monoclinic ZrO2 (P21/c), Sn on Zr's site, charge -1, spin 1/2, about C1 symmetry, nucleus: Zr with 7 O at 2.07 to 2.27 Å, 3.52 Å from the atom with the most spin by PBEsol on HSE06 geometries (remark: this charge is never the stable one; the isotropic part is numerically unsure by about 3 MHz; the isotropic part lacks core polarization) => ⁹¹Zr isotropic hyperfine coupling constant 5.05 MHz
HfZrO₄ (Pc, #7), (Y_Hf–Hᵢ) defect complex, polar orthorhombic phase, Hf and Zr in alternate (001) planes, charge +1, spin 1/2, about C1 symmetry, nucleus: Zr with 7 O at 2.09 to 2.27 Å, 2.11 Å from the atom with the most spin by PBEsol on HSE06 geometries (remark: the isotropic part is numerically unsure by about 3 MHz; the isotropic part lacks core polarization) => ⁹¹Zr isotropic hyperfine coupling constant 8.08 MHz